According to DFT-r2SCAN, Zr2Rh3Cu4 in #12 has an electronic density of states at the Fermi level N(E_F) of 0.56 per eV per atom.
At the DFT-r2SCAN level, TaCo3Zn2 in #65 shows an electronic density of states at the Fermi level N(E_F) of 0.30 per eV per atom.
At the DFT-r2SCAN level, Y2Zn5Si in #63 shows an electronic density of states at the Fermi level N(E_F) of 0.37 per eV per atom.
According to DFT-r2SCAN, SrCaAl2Si2 in P-3m1 has an electronic density of states at the Fermi level N(E_F) of 0.37 per eV per atom.
According to DFT-r2SCAN, Zr4RuIr3 in #139 has an electronic density of states at the Fermi level N(E_F) of 0.59 per eV per atom.
At the DFT-r2SCAN level, Y3RuGa in #69 shows an electronic density of states at the Fermi level N(E_F) of 0.49 per eV per atom.
According to DFT-r2SCAN, La3Ir4Si4 in #71 has an electronic density of states at the Fermi level N(E_F) of 0.50 per eV per atom.
At the r2SCAN+rVV10 level, Y6Ir2AuTe3 in C2/m shows an electronic density of states at the Fermi level N(E_F) of 0.45 per eV per atom.
At the DFT-r2SCAN level, Sr2CaGe2N2 in #11 shows an electronic density of states at the Fermi level N(E_F) of 0.14 per eV per atom.
According to DFT-r2SCAN, Cu8Ga in #139 has an electronic density of states at the Fermi level N(E_F) of 0.30 per eV per atom.
According to r2SCAN+U+rVV10, Cs2TlCu2Cl6 in #12 has an electronic density of states at the Fermi level N(E_F) of 0.26 per eV per atom.
At the DFT-r2SCAN level, Ca6PdAg5 in #65 shows an electronic density of states at the Fermi level N(E_F) of 0.72 per eV per atom.
According to DFT-r2SCAN, TiPtIn in #189 has an electronic density of states at the Fermi level N(E_F) of 0.21 per eV per atom.
According to DFT-r2SCAN, Mg8Au2Ge in #71 has an electronic density of states at the Fermi level N(E_F) of 0.29 per eV per atom.
At the DFT-r2SCAN level, YAl11 in #141 shows an electronic density of states at the Fermi level N(E_F) of 0.41 per eV per atom.
At the DFT-r2SCAN level, SrLaAgAu in Amm2 shows an electronic density of states at the Fermi level N(E_F) of 0.74 per eV per atom.
According to r2SCAN+U, Ba2Sr6Cu3Co5O24 in #3 has an electronic density of states at the Fermi level N(E_F) of 0.40 per eV per atom.
At the r2SCAN+rVV10 level, MnSbSe3 in #62 shows an electronic density of states at the Fermi level N(E_F) of 0.23 per eV per atom.
According to DFT-r2SCAN, La2Zn15In2 in #166 has an electronic density of states at the Fermi level N(E_F) of 0.21 per eV per atom.
At the DFT-r2SCAN level, La2IrAgZn4 in #38 shows an electronic density of states at the Fermi level N(E_F) of 0.49 per eV per atom.
According to DFT-r2SCAN, Mg4Pd2Cu in R-3m has an electronic density of states at the Fermi level N(E_F) of 0.37 per eV per atom.
According to DFT-r2SCAN, Sc2ZrIr3 in #123 has an electronic density of states at the Fermi level N(E_F) of 0.39 per eV per atom.
According to DFT-r2SCAN, SrY5 in #38 has an electronic density of states at the Fermi level N(E_F) of 0.93 per eV per atom.
At the DFT-r2SCAN level, YZrRh in P-62m shows an electronic density of states at the Fermi level N(E_F) of 1.02 per eV per atom.